{"compound": "clean W(110)", "system": "inhibitor layer of butylamine (bound by BuNH2 → C4H10N* + ½ H2), 1.48 nm² supercell, coverage of 0.7 molecules/nm²", "method": "r2SCAN+rVV10", "remark": "this form may be reached only by further steps", "mean interatomic distance of the N-W bonds to the surface [Å]": 2.18, "mean net Bader charge of the largest adsorbed fragment per molecule [e]": -0.55, "difference in cell dipole moment, inhibited minus uninhibited surface (positive if its positive end points outward) [e Å]": 0.48}